Simulation summary

Calculations on the (311) Cu surface (17.0 Å film) with PBE (remark: doubtful: it includes the strain energy of another functional's geometry) yield a surface energy of 1.9 J/m2. Measurements on Cu (Fm-3m) find a mean surface energy of 1.67 J/m² (near melting point).
With PW91, we obtain for the (11-20) WC-type ZrS surface (5.2 Å film) (remark: doubtful: it includes the strain energy of another functional's geometry) a surface energy of 1.6 J/m2.
Calculations on a (110) slab of NbFeSb (niobium iron antimonide) (space group F-43m) (8.3 Å film) with r2SCAN yield a surface energy of 2.1 J/m2.
Calculations on the (110) intermetallic Nb2W3 surface (space group C2/m) (8.5 Å film) with AM05 (remark: doubtful: it includes the strain energy of another functional's geometry) yield a surface energy of 3.6 J/m2.
Calculations on the (11-20) CuSrBaO2Br surface (space group R3m) (8.2 Å film) with PBEsol+D3(BJ) (remark: doubtful: it includes the strain energy of another functional's geometry) yield a surface energy of 0.8 J/m2.
Calculations on a (0001) slab of TiC (titanium carbide) (space group P63/mmc) (12.9 Å film) with PET-OMAD-S (machine-learned potential) yield a surface energy of 1.9 J/m2. As measured, TiC (Fm-3m) has a mean surface energy of 1.19 J/m² (face).
With PBEsol, we obtain for the (110) surface of BSb (space group F-43m) (5.5 Å film) a surface energy of 1.4 J/m2.
With LDA, we obtain for the (010) surface of Cd2ZnS2Se (space group Cm) (4.0 Å film) a surface energy of 0.4 J/m2.